Computed values

Zn2OH(OH) (space group Pmn21), (010) surface / DFT-r2SCAN / surface energy 0.1 J/m^2
Ga$_2$Nb$_2$GeSi (space group Pmma), (001) facet / DFT-r2SCAN / surface energy 1.1 J/m^2
GaAl$_2$P$_3$ (gallium aluminum phosphide) (space group Cc), (010) facet / DFT-r2SCAN / surface energy 1.0 J/m^2
Ta$_3$VNi$_2$ intermetallic (space group Fmm2), (101) facet / DFT-r2SCAN / surface energy 2.8 J/m^2